First-principles data

- CoPtNi3Al3 (space group No. 99), (110) face, 4.0 Å thick: r2SCAN+rVV10 N(E) within ~0.2 eV of E_F 0.683 states/eV per atom
- NbRh2Al, film with its surfaces parallel to the (110) planes, ~8 Å thick, outermost Al replaced by Sn: optB88-vdW N(E) within ~0.2 eV of E_F 0.748 states/eV per atom
- Mn4NiAuN2 (space group No. 187): HSE06 N(E) within ~0.2 eV of E_F 0.397 states/eV per atom, spin polarization near the Fermi level -17.88 %, largest single-site spin moment (m_max) 3.095 μB
- Ni6Zn2Ge, film with its surfaces parallel to the (10-10) planes, approximately 12 Å thick, indexed in the unit cell of the ordered structure: HISS N(E) within ~0.2 eV of E_F 0.440 states/eV per atom
- In3Ga2Sn2 (space group No. 12): PBEsol (remark: doubtful) N(E) within ~0.2 eV of E_F 0.428 states/eV per atom
- Zr2CrN3 (space group No. 71), (001) face, 9.3 Å thick: optPBE-vdW N(E) within ~0.2 eV of E_F 0.353 states/eV per atom, spin polarization near the Fermi level 9.38 %, largest single-site spin moment (m_max) 2.577 μB
- BaPdP (space group No. 109), (100) face, 10.9 Å thick: TM N(E) within ~0.2 eV of E_F 0.677 states/eV per atom
- V8Ru (space group No. 139): r2SCAN N(E) within ~0.2 eV of E_F 1.201 states/eV per atom
- Mn3Sb, (111) film, about 9 Å thick, with Fe for the outermost Mn: PBEsol+SOC N(E) within ~0.2 eV of E_F 0.729 states/eV per atom, largest single-site spin moment (m_max) 2.300 μB, maximum on-site orbital magnetic moment (absolute value) 0.068 μB
- Y8FeGa2 (space group No. 12), (110) face, 14.3 Å thick: r2SCAN+rVV10 N(E) within ~0.2 eV of E_F 1.002 states/eV per atom
- MoMnIrSi (space group No. 216), (110) face, 4.2 Å thick: r2SCAN (remark: doubtful) N(E) within ~0.2 eV of E_F 0.631 states/eV per atom, spin polarization near the Fermi level 7.94 %, largest single-site spin moment (m_max) 3.852 μB
- BaSrPtSi, film with its surfaces parallel to the (11-20) planes, roughly 11 angstroms thick, using the ordered phase's crystallographic axes, outermost barium atoms replaced by potassium: r2SCAN N(E) within ~0.2 eV of E_F 0.665 states/eV per atom
- Rh4InSn6 (space group No. 121), (001) face, 9.7 Å thick: PBEsol (remark: doubtful) N(E) within ~0.2 eV of E_F 0.453 states/eV per atom
- ordered Zr0.5Ti0.5C (space group No. 166), (11-20) face, 4.8 Å thick: LDA (remark: doubtful) N(E) within ~0.2 eV of E_F 0.544 states/eV per atom
- ZrTiSi, (001) film, about 7 Å thick (on the ordered crystal's own axes): PBEsol+SOC N(E) within ~0.2 eV of E_F 1.196 states/eV per atom
- Ge4C (space group C2/m), (110) surface, 10.8 Å film: PBEsol N(E) within ~0.2 eV of E_F 0.186 states/eV per atom